Calculated properties

bare Ru(0001) surface, one impact of a neutral 25 eV Ar atom, normally incident, aimed 0.77 Å from a top-layer Ru atom and 1.30 Å from one 2.0 Å deep, substrate temperature 0 K, depths relative to the highest substrate atom, negative above it | r2SCAN molecular dynamics (remark: one trajectory, not a mean) | Ek(slab) after 37.7 fs: 9.64 eV | Ek(slab) after 48.3 fs: 6.83 eV | Ek(slab) after 67 fs: 7.28 eV | Ek(slab) after 75.8 fs: 5.76 eV | Ek(slab) after 84.5 fs: 4.78 eV | Ek(slab) after 102 fs: 4.21 eV
Cl-covered Si₀.₅Ge₀.₅(100)(2×1) (two Cl per dimer, one on each atom), one impact of a neutral 15 eV Ar atom, incident along the normal, aimed at a point 0.1 Å from the middle of the widest gap between the top atoms, on a line that passes 1.85 Å from Ge 1.2 Å below the top and 0.23 Å from Ge 2.5 Å below the top, slab at 0 K, depth below the host's uppermost atom (above it counts as negative) | r2SCAN molecular dynamics (remark: one trajectory, not a mean) | Ek(slab) after 1.3 fs: 0.00 eV | Ek(slab) after 8.9 fs: 0.00 eV | Ek(slab) after 16.6 fs: 0.00 eV | Ek(slab) after 24.3 fs: 0.03 eV | Ek(slab) after 32.2 fs: 0.12 eV | Ek(slab) after 40.2 fs: 0.25 eV
amorphous SiO2 with 4.1 Si-CH3 per nm², one impact of a neutral 25 eV Xe atom, incident along the normal, aimed at a point 0.1 Å from the highest Si atom, on a line that passes 1.28 Å from H 1.7 Å above the top and 1.40 Å from C 0.8 Å above the top, slab at 0 K, depths below the host's highest atom, negative above it | r2SCAN molecular dynamics (remark: the total energy wasn't well conserved; one trajectory, not a mean; a learned potential made the glass) | Ek(slab) after 1.3 fs: 0.00 eV | Ek(slab) after 11.8 fs: 0.00 eV | Ek(slab) after 22.3 fs: 0.06 eV | Ek(slab) after 32.8 fs: 0.64 eV | Ek(slab) after 44.8 fs: 2.06 eV | Ek(slab) after 56.8 fs: 3.39 eV
hydroxylated monoclinic HfO2(001), with 7.6 bridging OH per nm², after adding 7.6 HF per nm², one impact of a neutral 25 eV Ar atom, incident along the normal, aimed at a point 0.1 Å from the highest Hf atom, on a line that passes 0.70 Å from F at the top and 1.99 Å from H at the top, slab at 0 K, depths below the host's highest atom, negative above it | r2SCAN molecular dynamics (remark: the total energy wasn't well conserved; one trajectory, not a mean) | Ek(slab) after 447.1 fs: 4.58 eV
clean Si(100)-p(2×2) (buckled dimers) + 13.5 F/nm², one impact of a neutral 15 eV Ar atom, incidence along the normal, b = 1.30 Å to F at height 0.8 Å above the top and b = 1.50 Å to F at height 0.6 Å above the top, aimed 0.1 Å from the highest Si atom, slab at 0 K, depths referenced to the host's highest atom, positive below, negative above | r2SCAN molecular dynamics (remark: the total energy wasn't well conserved; one trajectory, not a mean) | Ek(slab) after 1.3 fs: 0.00 eV | Ek(slab) after 8.9 fs: 0.00 eV | Ek(slab) after 16.6 fs: 0.07 eV | Ek(slab) after 26.3 fs: 2.27 eV | Ek(slab) after 30.1 fs: 4.28 eV | Ek(slab) after 52.3 fs: 8.52 eV
rearranged form of amorphous Si3N4 with F and NH, one impact of a neutral 35 eV Ar atom, incident along the normal, aimed at a point 0.1 Å from the highest Si atom, on a line that passes 0.69 Å from F 0.6 Å above the top and 0.10 Å from Si 0.8 Å below the top, slab at 0 K, depths below the host's highest atom, negative above it | r2SCAN molecular dynamics (remark: the total energy wasn't well conserved; one trajectory, not a mean; a learned potential made the glass) | Ek(slab) after 186.4 fs: 8.89 eV | Ek(slab) after 510.2 fs: 6.65 eV